Calculated properties

r2SCAN+rVV10 gives Ba₂PrInSe₅ (Cmc2₁) an E_f of -1.9 eV atom⁻¹. DFT (r2SCAN) predicts that strontium zinc oxysulfide (SrZnOS) (P2₁2₁2₁) has an E_f of -2.0 eV atom⁻¹. r2SCAN+rVV10 predicts that Cs₂NaYbCl₆ (Fm-3m) has an E_f of -2.4 eV atom⁻¹. r2SCAN+rVV10 predicts that C₈H₂₀Cl₃NPd (Immm) has an E_f of -0.3 eV atom⁻¹. DFT (r2SCAN) predicts that NdMoBO₆ (P2₁/c) has an E_f of -2.8 eV atom⁻¹. DFT (r2SCAN) gives K₃CuF₇ (P4/mbm) an E_f of -2.3 eV atom⁻¹. r2SCAN+rVV10 gives RaHBr (P4/nmm) an E_f of -1.6 eV atom⁻¹. DFT (r2SCAN) gives Y₄RuIr₂ (R-3m) an E_f of -0.7 eV atom⁻¹. DFT (r2SCAN) predicts that LaPdAgIn (R3m) has an E_f of -0.6 eV atom⁻¹. DFT (r2SCAN) predicts that Zr₃Ni₇P₄ (C2/m) has an E_f of -1.0 eV atom⁻¹. DFT (r2SCAN) gives HfIrSi (Pnma) an E_f of -1.2 eV atom⁻¹. DFT (r2SCAN) gives Ce2Sn5 (Cmmm) an E_f of -0.6 eV atom⁻¹. DFT (r2SCAN) gives CdZnS₂ (Pmn2₁) an E_f of -0.9 eV atom⁻¹. r2SCAN+rVV10 gives K₂DyHoSe₄ (P2/m) an E_f of -2.1 eV atom⁻¹. DFT (r2SCAN) predicts that alpha-sodium iridate has an E_f of -1.4 eV atom⁻¹. r2SCAN+rVV10 predicts that TiBi₄ (P4/mcc) has an E_f of -0.1 eV atom⁻¹. DFT (r2SCAN) gives Eu2Mo3O10(SeO3)2·H2O (P21/m) an E_f of -1.9 eV atom⁻¹. DFT (r2SCAN) predicts that scandium monoselenide (ScSe) (P6₃/mmc) has an E_f of -1.8 eV atom⁻¹. r2SCAN+rVV10 predicts that AlNbCl₈ (Cmcm) has an E_f of -1.7 eV atom⁻¹. DFT (r2SCAN) predicts that Ti₅Rh₃ (P4/mmm) has an E_f of -0.7 eV atom⁻¹. DFT (r2SCAN) predicts that ScFeRuP2 (I-4m2) has an E_f of -0.9 eV atom⁻¹. DFT (r2SCAN) predicts that Y₄CuS₂ (Cmcm) has an E_f of -1.4 eV atom⁻¹. r2SCAN+rVV10 gives ZrTeSe₄ (P2/m) an E_f of -0.8 eV atom⁻¹. r2SCAN+rVV10 gives Rb₂CePuSe₄ (P2/m) an E_f of -1.9 eV atom⁻¹.